PbCdSn2S4 (Pm), sheet, 1 layer by HISS → conduction-band effective mass 0.15 m_0
Ta2MgSe2S2 (#58) by MS2 (remark: doubtful) → conduction-band effective mass 0.68 m_0
SnSSe (#186), isolated sheet, 3 layers by rev-vdW-DF2 → conduction-band effective mass 0.33 m_0
Cu4Zn2Si2TeSe7 (P1) by PBEsol (remark: doubtful: the gap is so narrow that the bands may be inverted) → conduction-band effective mass 0.07 m_0
CdKRbCsF5 (#44) by SOGGA → conduction-band effective mass 0.51 m_0
AlSc3Te6 (#148) by SCAN+rVV10 → conduction-band effective mass 0.53 m_0
Ga3PAsSb (#36) by PBEsol (remark: doubtful: the gap is so narrow that the bands may be inverted) → conduction-band effective mass 0.05 m_0
NaLa2TlSe3S (Pm) by r2SCAN (remark: doubtful) → conduction-band effective mass 0.79 m_0